Calculations on GaIn4As3Bi2 (R3m) with DFT (r2SCAN) yield a lowest q = 0 optical phonon frequency ν_opt (minus sign if imaginary) of 21.48 cm-1.
With DFT-PBEsol, we obtain for Al2Ga2Sb3As (P3m1) a lowest q = 0 optical phonon frequency ν_opt (minus sign if imaginary) of 36.38 cm-1.
Calculations on Ru2Ni (P-62m, No. 189) with MACE-MPA-0 (machine-learned potential) yield a lowest q = 0 optical phonon frequency ν_opt (minus sign if imaginary) of 125.9 cm-1.
With DFT (r2SCAN), we obtain for Ga5N2As3 (R3m, No. 160) a lowest q = 0 optical phonon frequency ν_opt (minus sign if imaginary) of 48.77 cm-1.
With hybrid DFT (HSE06), we obtain for T′-lanthanum cuprate (I4/mmm, No. 139) (biaxially strained by +1% in the (110) plane) a lowest q = 0 optical phonon frequency ν_opt (minus sign if imaginary) of 114.6 cm-1.
Calculations on Cd2STe (Pmn21, No. 31) (pressure: 0.5 GPa) with hybrid DFT (HSE06) yield a lowest q = 0 optical phonon frequency ν_opt (minus sign if imaginary) of 34.71 cm-1.
With rVV10, we obtain for Ca4Cl3FAt4 (I-42m, No. 121) a lowest q = 0 optical phonon frequency ν_opt (minus sign if imaginary) of -55.23 cm-1.
Calculations on Ba2AgSbO6 (I4/m, No. 87) with DFT (r2SCAN) yield a lowest q = 0 optical phonon frequency ν_opt (minus sign if imaginary) of 92.38 cm-1.
With DFT (r2SCAN), we obtain for CdHgS2 (C2, No. 5) (+2.4% (010) biaxial strain, out-of-plane dimension fixed) a lowest q = 0 optical phonon frequency ν_opt (minus sign if imaginary) of 28.23 cm-1.
Calculations on Ti2Ni (I4/mmm, No. 139) (biaxially strained by +2.4% in the (001) plane) with EAM (force field) yield a lowest q = 0 optical phonon frequency ν_opt (minus sign if imaginary) of 204.2 cm-1.
With DFT-PBEsol, we obtain for chalcopyrite silver thiogallate (I-42d, No. 122) a lowest q = 0 optical phonon frequency ν_opt (minus sign if imaginary) of 34.96 cm-1.
With DFT (r2SCAN), we obtain for W3N2 (R-3m) a lowest q = 0 optical phonon frequency ν_opt (minus sign if imaginary) of 89.98 cm-1.
Calculations on AlGa3Te6 (P1, No. 1) with B3LYP yield a lowest q = 0 optical phonon frequency ν_opt (minus sign if imaginary) of 39.89 cm-1.
With DFT (LDA), we obtain for Ti3S2Se4 (P-3m1, No. 164) a lowest q = 0 optical phonon frequency ν_opt (minus sign if imaginary) of 36.48 cm-1.
Calculations on In4Al3N7 (R3m) with DFT-PBEsol yield a lowest q = 0 optical phonon frequency ν_opt (minus sign if imaginary) of 45.47 cm-1.
Calculations on In2Te (P-3m1, No. 164) with DFT-PBEsol yield a lowest q = 0 optical phonon frequency ν_opt (minus sign if imaginary) of 78.50 cm-1.
Calculations on AgInTe2O8 (C2/m) (+3% biaxial strain in the (001) plane, other dimensions held) with DFT (r2SCAN) yield a lowest q = 0 optical phonon frequency ν_opt (minus sign if imaginary) of 46.29 cm-1.
With HSE06+D3(BJ), we obtain for vulcanite CuTe (Pmmn) a lowest q = 0 optical phonon frequency ν_opt (minus sign if imaginary) of 69.46 cm-1.
Calculations on ZrZnAl2 (P4/mmm) with hybrid DFT (HSE06) yield a lowest q = 0 optical phonon frequency ν_opt (minus sign if imaginary) of 142.7 cm-1.
Calculations on arsenic(III) fluoride (Pna21, No. 33) (pressure: 1.5 GPa) with rVV10 yield a lowest q = 0 optical phonon frequency ν_opt (minus sign if imaginary) of 40.50 cm-1.
With MACE-MPA-0 (machine-learned potential), we obtain for CaCuAg (Imma) a lowest q = 0 optical phonon frequency ν_opt (minus sign if imaginary) of 66.34 cm-1.
With hybrid DFT (HSE06), we obtain for NiCu2Si (I4/mmm, No. 139) a lowest q = 0 optical phonon frequency ν_opt (minus sign if imaginary) of 130.9 cm-1.
Calculations on PbB2ZrS3O3 (P1, No. 1) with DFT (r2SCAN) yield a lowest q = 0 optical phonon frequency ν_opt (minus sign if imaginary) of 55.66 cm-1, an average ε∞ of 5.535 and a directionally averaged long-wavelength refractive index of 2.353.
Calculations on Ba2Zn2SiPb (P-6m2) with vdW-DF yield a lowest q = 0 optical phonon frequency ν_opt (minus sign if imaginary) of 34.97 cm-1.